{"formula": "rhombohedral In₄Pd₃Pt", "sg": "R3̄m, no. 166", "case": "neutral vacant In site (Va_In) (next to 5 Pd and 3 Pt), 32-atom host supercell", "xc": "r2SCAN", "density of states within about 0.4 eV of the Fermi level [states/eV per atom]": 0.339}
{"formula": "hexagonal HfB₂", "case": "Cr on the Hf site (Cr_Hf), 25% Cr-doped", "xc": "r2SCAN", "density of states within about 0.4 eV of the Fermi level [states/eV per atom]": 0.299}